{"compound": "clean Cu(111)", "system": "Si2Cl6 adsorbed, supercell area of 0.88 nm²", "method": "transition-state theory on r²SCAN+rVV10", "remark": "a lower, reacted state exists", "Arrhenius E_des for intact molecular desorption at 250 °C [eV]": 0.57, "log10(A_des / s⁻¹) for molecular desorption at 250 °C": 16.9, "base-10 logarithm of the rate constant for desorption of the intact molecule in s⁻¹ at 150 °C": 10.2, "base-10 logarithm of the rate constant for desorption of the intact molecule in s⁻¹ at 250 °C": 11.5, "base-10 logarithm of the rate constant for desorption of the intact molecule in s⁻¹ at 350 °C": 12.4, "base-10 logarithm of the rate constant for desorption of the intact molecule in s⁻¹ at 450 °C": 13.0}
{"compound": "amorphous In-Ga-Zn oxide (In:Ga:Zn = 2:2:1)", "system": "Ga atom (bonded to 5 O at 1.88 to 2.22 Å), defect-free, quenched sample 3", "method": "DFT (r2SCAN)", "remark": "such values missed their lab check; a learned potential made the glass", "gallium-71 quadrupolar coupling C_Q [MHz]": -27.2, "electric-field-gradient (EFG) asymmetry η": 0.52}
{"compound": "gas-phase reaction cyclo[C(CH2CH3)(SiI3)CHCHCHCH] → EtCp + SiI3", "method": "ωB97M(2)//PBE0-D3(BJ)", "remark": "not checked against measurements", "molar enthalpy of reaction at 298 K [kJ mol⁻¹]": 282.5}
{"compound": "neutral H atom interacting with a neutral Ir atom in vacuum", "system": "pair potential normalized to the Coulomb repulsion of the bare nuclei, lowest electronic state obtained", "method": "scalar-relativistic r²SCAN", "remark": "not checked against measurements", "V(r)/[Z₁Z₂e²/(4πε₀r)] at a separation of 0.07 Å": 0.527, "V(r)/[Z₁Z₂e²/(4πε₀r)] at a separation of 0.1 Å": 0.428, "V(r)/[Z₁Z₂e²/(4πε₀r)] at a separation of 0.125 Å": 0.366, "V(r)/[Z₁Z₂e²/(4πε₀r)] at a separation of 0.15 Å": 0.314, "V(r)/[Z₁Z₂e²/(4πε₀r)] at a separation of 0.2 Å": 0.232, "V(r)/[Z₁Z₂e²/(4πε₀r)] at a separation of 0.25 Å": 0.177}
{"compound": "neutral Mn atom interacting with a neutral Rb atom in vacuum", "system": "lowest state found, referenced to the free atoms", "method": "scalar-relativistic CCSD(T)", "remark": "not checked against measurements", "interaction energy ΔE_int at 1.4 Å [eV]": 23.62, "interaction energy ΔE_int at 1.8 Å [eV]": 6.439, "interaction energy ΔE_int at 2.6 Å [eV]": 1.385, "interaction energy ΔE_int at 2.8 Å [eV]": 0.811, "interaction energy ΔE_int at 3 Å [eV]": 0.423, "interaction energy ΔE_int at 3.25 Å [eV]": 0.131}
{"compound": "amorphous Si3N4 with 4.3 NH2 and 4.3 NH per nm²", "system": "reaction N-H* + HfI4 → N-HfI3* + HI at a full inhibitor layer of butanal (bound by butanal → C4H8O*; 0.9 per nm²), 1.16 nm² cell, gas at 10 Pa", "method": "transition-state theory on optB88-vdW//r²SCAN+rVV10", "remark": "not checked against measurements; its edge-sharing tetrahedra may be unusually reactive; one patch of a glass that a learned potential made; other bonds change too; the slab has a lower form; with estimated vibrations", "log10 of the back-reaction rate constant in s⁻¹ at 250 °C": 7.5, "Arrhenius activation energy for product desorption into the gas phase at 250 °C [eV]": 0.76, "decadic logarithm of the rate constant for release of the gaseous product from the surface in s⁻¹ at 250 °C": 8.5}
{"compound": "3C-SiC", "space_group": "F-43m", "system": "Ti migration by the interstitial mechanism, path: the lowest for long-range travel, charge +4", "method": "DFT-PBEsol", "remark": "not checked against measurements", "migration energy [eV]": 3.40, "pressure derivative of the migration barrier, dE_m/dP [Å3]": 0.5, "biaxial strain sensitivity of the activation energy for migration, (001) plane, tension positive [meV/%]": -9, "minimum strain derivative of the migration barrier over orientations, uniaxial stress along [110] (tensile strain positive) [meV/%]": -82, "max. dE_m/dε over orientations (uniaxial stress ∥ [110], tensile ε > 0) [meV/%]": 72}
{"compound": "an adlayer of NH3 on Ru(0001)", "system": "1.02 nm² cell", "method": "harmonic free energies on RPBE//rev-vdW-DF2", "remark": "rough, and ignores reactions", "equilibrium coverage at 200 °C and 10 Pa NH3 [per nm²]": 0.0, "equilibrium coverage at 300 °C and 10 Pa NH3 [per nm²]": 0.0, "equilibrium coverage at 400 °C and 10 Pa NH3 [per nm²]": 0.0}
{"compound": "O2 adsorbate on the Si/Ti-terminated Ti5Si3(0001) facet", "method": "optB88-vdW//rev-vdW-DF2", "remark": "the same calculation in rev-vdW-DF2 missed its lab check; the program warned about an electronic state; some starts fell apart, so it may be short-lived", "chemisorption or physisorption energy (negative if bound) [eV]": -2.51, "formation energy with H2O(g) and H2(g) as reference states [eV]": 2.26}
{"compound": "dihafnium silicide", "space_group": "I4/mcm, no. 140", "system": "Si_i center", "method": "PBEsol + dilute-defect thermodynamics", "remark": "not checked against measurements", "low-temperature effective formation energy at exact stoichiometry [eV]": 4.69}
{"compound": "zincblende zinc monoselenide", "space_group": "F-43m, no. 216", "system": "As_Se center, at the chemical-potential limit giving the lowest formation energy, Δμ(As) = -0.22 eV, Δμ(Se) = -1.48 eV (elemental references)", "method": "r²SCAN with HSE06 band edges", "remark": "not checked against measurements", "formation energy (charge +1, Fermi level at VBM) [eV]": 1.34, "formation energy (charge -1, Fermi level at VBM) [eV]": 1.73, "E_form (E_F at midgap) [eV]": 0.52}
{"compound": "a-Al2O3 with a surface OH coverage of 7.2 per nm²", "system": "bis(ethylcyclopentadienyl)ruthenium adsorbed on a full inhibitor layer of aniline (bound by aniline + OH* → C6H6N* + H2O; 4.5 per nm²), supercell area of 1.11 nm²", "method": "HSE06-D3(BJ)//r²SCAN+rVV10", "remark": "not checked against measurements; one patch of a glass that a learned potential made; the slab has a lower form", "ΔE_ads for the molecularly adsorbed state (negative = stable) [eV]": -0.73}
{"compound": "heterostructure of Al2O3 on 4H-SiC with (0001) substrate orientation", "system": "C atom (bonded to 1 H at 1.09 Å and 3 Si at 1.86 to 1.88 Å; 0.9 Å into the 4H-SiC from the interface at the C face (000-1) of 4H-SiC) in a stack", "method": "HSE06 ΔSCF", "remark": "atoms' shifts narrowly missed their lab check; one small model of the interface", "C 1s core-electron binding energy shift (ΔCEBE), with the 4H-SiC interior average set to zero [eV]": 0.37}
{"compound": "SiCl4 on θ = 0.5 ML O (threefold hollows, 2×1) on W(110)", "system": "0.88 intact molecules per nm²", "method": "r²SCAN+rVV10", "remark": "not checked against measurements; at best metastable, as a reacted form is lower in r2SCAN+rVV10", "E_slab+ads − E_slab − E_ads,free [eV]": -0.52}
{"compound": "Pca2₁ ZrO2 with 6.25% Er on cation sites, compensated by vacancies on 1.56% of O sites", "system": "(001) film, -2% epitaxial strain, one Zr30Er2O63 SQS supercell", "method": "DFT-PBEsol", "remark": "not checked against measurements", "lattice constant a [Å]": 5.159, "b-axis lattice constant [Å]": 4.963, "unit-cell dimension along the c axis [Å]": 5.170}
{"compound": "gas-phase reaction BMe2(StBu) → BMe2 + StBu", "method": "a collision-limit estimate on r²SCAN-D4//PBE0-D3(BJ)", "remark": "not checked against measurements", "upper bound on log10(k∞/s⁻¹) at 200 °C": -26.3, "upper bound on log10(k∞/s⁻¹) at 300 °C": -18.3, "upper bound on log10(k∞/s⁻¹) at 400 °C": -12.6}
{"compound": "a-InGaZnO4 at a low density of 4.75 g/cm³", "system": "Ga atom (bonded to 5 O; 3.59 Å from the defect) at an O vacancy holding one H (charge +1; as H on metal; the missing O was bonded to 1 Ga and 3 Zn; nearest metals Ga at 1.7 Å, Zn at 2.0 Å, Zn at 2.3 Å, Zn at 2.6 Å and Ga at 3.8 Å)", "method": "DFT (r2SCAN)", "remark": "such values missed their lab check; a learned potential made the glass", "gallium-71 quadrupolar coupling C_Q [MHz]": -10.6, "electric-field-gradient (EFG) asymmetry η": 0.68}
{"compound": "the gas-phase dissociation SnCl2(thf)⁺ → SnCl2 + THF⁺", "system": "thf: tetrahydrofuran", "method": "ωB97M-V//ωB97X-D3(BJ)", "remark": "not checked against measurements", "energy change on dissociation at 0 K [eV]": 1.58}
{"compound": "amorphous Ga2O3", "system": "O atom (neighbours Ga at 1.90 Å (which has 4 O), Ga at 1.93 Å (5 O), Ga at 1.93 Å (4 O)), defect-free, quenched sample 2", "method": "HSE06 ΔSCF on r²SCAN geometries", "remark": "not checked against measurements; a learned potential made the glass", "O 1s XPS binding energy shift vs. the mean over O atoms in the defect-free film [eV]": 0.38}
{"compound": "Cl atom transfer from adsorbed SiClF to the Si-terminated C54-TiSi2(111) surface, leaving SiF*", "method": "harmonic transition-state theory on r²SCAN+rVV10//rev-vdW-DF2", "remark": "the same calculation in rev-vdW-DF2 missed its lab check on barriers; the saddle has no imaginary mode on a rigid slab; the surface itself rearranges", "log10 k_fwd (s⁻¹) at 200 °C": 5.6, "log10 k_fwd (s⁻¹) at 300 °C": 6.7, "log10 k_fwd (s⁻¹) at 400 °C": 7.5, "log10 of the backward rate constant in site⁻¹ s⁻¹ at 300 °C and unit coverages": 9.8}
{"compound": "methylated amorphous SiO2 with 2.8 × 10¹⁴ Si-CH3/cm² and 1.4 × 10¹⁴ OH/cm² (SiOCH model)", "system": "reaction O-H* + RuO4 → O-RuO3(OH)*, 1.45 nm² supercell, gas pressure 10 Pa", "method": "transition-state theory on r²SCAN+rVV10", "remark": "this method missed its lab check on sticking probabilities; a lower, reacted state exists; one patch of a glass that a learned potential made; the slab may have a lower form; with estimated vibrations", "log10 of the prefactor of the reaction from the adsorbed state in s⁻¹ at 250 °C": 11.5, "log10(k/s⁻¹) from the adsorbed state at 250 °C": -0.4}
{"compound": "WSi2", "space_group": "I4/mmm", "system": "(100) surface, axes: 3.2 × 3.2 × 7.9 Å", "method": "r²SCAN+rVV10//rev-vdW-DF2", "remark": "not checked against measurements", "surface energy per unit area [J/m^2]": 3.16}
{"compound": "H3PO4-assisted hydrolysis of the Si–O bond in the SiO2 cluster model Si(OSiH3)(OH)2-OSiH3 in aqueous solution", "system": "3 additional explicit water molecules, 1 M etchant, associative mechanism", "method": "LC-ωPBE-D3(BJ)/SMD//B3LYP-D4", "remark": "this method missed its lab check", "ΔG‡(25 °C, largest rise from reactants or any earlier minimum) [kJ mol⁻¹]": 83.3, "per-bond log10 TST rate (rate in s⁻¹) for 1 M etchant at T = 25 °C": -1.8}
{"compound": "surface reaction SiH2F* → SiHF* + H* on the Ni-terminated δ-Ni2Si(100) surface (axes b < a < c)", "method": "harmonic transition-state theory on rev-vdW-DF2", "remark": "this method missed its lab check on barriers", "log10 k_fwd (s⁻¹) at 200 °C": 10.5, "log10 k_fwd (s⁻¹) at 300 °C": 11.1, "log10 k_fwd (s⁻¹) at 400 °C": 11.5, "log10 of the backward rate constant in site⁻¹ s⁻¹ at 300 °C and unit coverages": 13.1}